Computed values

crystal; system; method; remark; binding energy offset of the hafnium 4f7/2 photoemission peak from the substrate's own peak [eV]
bare monoclinic-phase HfO2 (001) substrate; "surface Hf atom (bonded to 5 O, and to F of the adsorbate; 0.9 Å below the adsorbate-free surface's top heavy atom) beside intact adsorbed CHF3, 0.95 nm⁻² coverage"; PBEsol ΔSCF on r²SCAN+rVV10 geometries; "its lab check passed, but had no case like this; the surface is metastable, as it has a lower form; a bond of the surface opens; less sure for a transition metal in a compound"; -0.06